Calculated properties

Sr₃CoO₅ in I4/mcm by r2SCAN+U -> largest spin magnetic moment in an atom-centered sphere 2.94 μB
PbNiF₆ in R3̄ by r2SCAN+U -> largest spin magnetic moment in an atom-centered sphere 1.75 μB
Zr₆MnSb₂ in P6̄2m by DFT (r2SCAN) -> largest spin magnetic moment in an atom-centered sphere 2.96 μB
Sc₂Co₅ZnSi₂ in P4/mbm by DFT (r2SCAN) -> largest spin magnetic moment in an atom-centered sphere 1.04 μB, mean spin-splitting energy over the uppermost 1 eV of the occupied bands 0.037 eV, average spin splitting in the lowest 1 eV of unoccupied states 0.034 eV, highest degree of spin polarisation of an electric current 35 %, ΔE (lowest non-altermagnetic order minus lowest altermagnetic order) 2.5 meV per magnetic atom
Ti₂PtAu in P4/mmm by DFT (r2SCAN) -> largest spin magnetic moment in an atom-centered sphere 0.72 μB
MgMn₂(BO₃)₂ in R3̄ by r2SCAN+U -> largest spin magnetic moment in an atom-centered sphere 4.16 μB
Ag₃RuO₄ in P4₁22 by DFT (r2SCAN) -> largest spin magnetic moment in an atom-centered sphere 1.45 μB, ΔE (lowest non-altermagnetic order minus lowest altermagnetic order) -3.5 meV per magnetic atom
Ti4Nb2Mn in C2/m by DFT (r2SCAN) -> largest spin magnetic moment in an atom-centered sphere 0.42 μB